Computed values

* amorphous InGaZnO4, O atom (neighbours Zn at 1.85 Å (which has 3 O), Zn at 1.97 Å (5 O), In at 2.09 Å (5 O); 2.97 Å from the defect) at an O vacancy (charge +2; the missing O was bonded to 2 In, 1 Ga and 1 Zn; nearest metals Zn at 2.5 Å, In at 2.5 Å, Ga at 2.7 Å, In at 2.8 Å and Zn at 3.1 Å): LAK on r2SCAN geometries (remark: such values missed their lab check; a learned potential made the glass) electric quadrupole coupling constant C_Q of the O-17 nucleus 3.72 MHz, EFG asymmetry parameter η 0.87